Within r2SCAN meta-GGA, Ra2InSbO6 in #225 is found to have a nearest neighbours (Sb–O) of 2.01 Å, a nearest neighbours (In–O) of 2.19 Å and a nearest neighbours (Ra–O) of 2.97 Å.
Within r²SCAN+rVV10, Sr2CuAuSb2 in P-6m2 is found to have a nearest neighbours (Au–Sb) of 2.66 Å, a nearest neighbours (Cu–Sb) of 2.66 Å and a nearest neighbours (Sr–Cu) of 3.43 Å.
La5Zn2Bi in I4/mcm was studied in r2SCAN meta-GGA, where its nearest neighbours (La–Zn) equals 3.14 Å and its nearest neighbours (La–Bi) equals 3.31 Å.
Within r2SCAN meta-GGA, Sc3Au4Zn2 in #38 is found to have a nearest neighbours (Au–Zn) of 2.61 Å, a nearest neighbours (Au–Au) of 2.84 Å and a nearest neighbours (Sc–Au) of 2.85 Å.